| Compound | Symmetry | System | Theory | Remark | Result |
|---|---|---|---|---|---|
| Ag2NiSn | Pmn21 | (100) surface, 9.1 Å film | r2SCAN | - | DOS within ~0.2 eV of EF 0.499 states/eV per atom |
| TaGe2Sb | R3m | - | r2SCAN | - | DOS within ~0.2 eV of EF 0.518 states/eV per atom; mean magnitude of the group velocity on the Fermi surface 3.894 10⁵ m/s |
| L12 AuCu3(111) | - | 6.5 Å slab | LDA | doubtful: the k-mesh, or the interpolation on it, may be too coarse | DOS within ~0.2 eV of EF 0.469 states/eV per atom |
| Ni(111) | - | 12.2 Å slab | RPBE | - | DOS within ~0.2 eV of EF 1.737 states/eV per atom; spin polarization P close to the Fermi level -80.28 %; largest on-site spin moment 0.749 μ_B |
| NbSiAs | P4/nmm | (100) surface, 3.5 Å film | PBEsol | - | DOS within ~0.2 eV of EF 0.815 states/eV per atom |
| MnP-type PdSi | Pnma | - | LDA | - | DOS within ~0.2 eV of EF 0.238 states/eV per atom |
| TiNbRu2 | P4/mmm | - | PBE | - | DOS within ~0.2 eV of EF 0.797 states/eV per atom; mean magnitude of the group velocity on the Fermi surface 3.377 10⁵ m/s; G_VRH 85.25 GPa; Young's modulus (Voigt–Reuss–Hill average) 227.2 GPa; stiffness matrix element C11 354.2 GPa; stiffness matrix element C12 147.0 GPa |
| L10 PdNi(110) | - | 5.6 Å slab | PBEsol | - | DOS within ~0.2 eV of EF 1.693 states/eV per atom; spin polarization P close to the Fermi level -70.38 %; largest on-site spin moment 0.906 μ_B |
| CrFeTe2 | Imm2 | - | LDA | - | DOS within ~0.2 eV of EF 0.979 states/eV per atom; spin polarization P close to the Fermi level -29.09 %; largest on-site spin moment 3.180 μ_B |
| MgPt2Al | - | slab cut parallel to the (001) plane, ~10 Å thick, indexed on the ordered crystal's axes, outermost Mg replaced by Cd | optB88-vdW | doubtful | DOS within ~0.2 eV of EF 0.399 states/eV per atom |
| CuAl(11-20) | R-3m | 6.9 Å slab | WC | doubtful | DOS within ~0.2 eV of EF 0.342 states/eV per atom |
| W2MoReS8 | Pm | nanosheet, layer count 1 | rev-vdW-DF2 | - | DOS within ~0.2 eV of EF 0.511 states/eV per atom |